Task: estimate the PBEsol result for trigonal Li$_5$Al$_4$ (P$\bar{3}$m1, No. 164).
Answer: formation energy -0.18 eV atom⁻¹

In the lab, InP (F-43m) shows a formation enthalpy of -88.7 kJ/mol (298 K).
Task: estimate the PET-OMat-S (machine-learned potential) result for zinc-blende InP (F-43m).
Answer: formation energy -0.23 eV atom⁻¹

Q: What does PBEsol give for monoclinic CoNi$_2$Cl$_5$Br (Cm, No. 8) (remark: doubtful: it includes the strain energy of another functional's geometry)?
A: The formation energy is -0.60 eV atom⁻¹.

Q: What does PBEsol give for trigonal In$_3$NPAs (P3m1, No. 156)?
A: The formation energy is 0.04 eV atom⁻¹.

Q: What does r2SCAN give for cubic Co$_3$Ir (Pm$\bar{3}$m, No. 221) (remark: doubtful: it includes the strain energy of another functional's geometry)?
A: The formation energy is 0.06 eV atom⁻¹.

Task: estimate the PBEsol+D3 result for In4AlAsP3Sb (P1).
Answer: formation energy -0.23 eV atom⁻¹

Task: estimate the LAK result for an atomically thin sheet of Mo$_4$Se$_5$STe$_2$ (remark: doubtful: it includes the strain energy of another functional's geometry).
Answer: formation energy -0.55 eV atom⁻¹

Task: estimate the PBE result for orthorhombic TiMo$_2$Co$_2$Si$_3$ (Cmcm, No. 63).
Answer: formation energy -0.57 eV atom⁻¹

Task: estimate the PBEsol result for InScN2 (P3m1).
Answer: formation energy -0.89 eV atom⁻¹

Task: estimate the PBE result for TiSnSe4O12 (P-1) (remark: doubtful: it includes the strain energy of another functional's geometry).
Answer: formation energy -1.24 eV atom⁻¹

Task: estimate the PBE+D3(BJ) result for triclinic Sn$_3$Se$_4$S$_2$ (P$\bar{1}$, No. 2).
Answer: formation energy -0.42 eV atom⁻¹

Q: What does PBE give for trigonal Al$_3$As$_2$Sb (P3m1, No. 156)?
A: The formation energy is -0.34 eV atom⁻¹.